DFT results

1. AsTe$_2$Tl (R3m): PET-OMAD-S (machine-learned potential) B$_0$ 37 GPa
2. AlGa$_2$Ir$_2$Ti$_3$Zn (Amm2): DFT (PBEsol) B$_0$ 169 GPa
3. HfS$_2$SnTe$_2$ (P$\bar{3}$m1): DFT (LDA) B$_0$ 44 GPa
4. CaLaSi$_2$ (Amm2): PET-OMat-S (machine-learned potential) B$_0$ 60 GPa
5. Be2STe (I-42d): DFT (PBEsol) B$_0$ 76 GPa
6. Nb$_4$Rh$_4$SbSn$_3$ (P$\bar{4}$3m): MACE-MPA-0 (machine-learned potential) B$_0$ 176 GPa
7. Cs2RbInF4 (P2/m): PET-MAD-S 1.6+D3(BJ) (machine-learned potential) B$_0$ 31 GPa
8. BaBi2O4 (R-3m): rVV10 B$_0$ 63 GPa
9. As$_5$In$_6$Sb (P3m1): PET-MAD-S 1.6 (machine-learned potential) B$_0$ 54 GPa
10. CaSn2 (Cmcm): MACE-MPA-0 (machine-learned potential) B$_0$ 32 GPa
11. Al$_7$As$_4$Sb$_3$ (R3m): SevenNet-0 (machine-learned potential) B$_0$ 56 GPa
12. NbNi (P4/nmm): HISS B$_0$ 223 GPa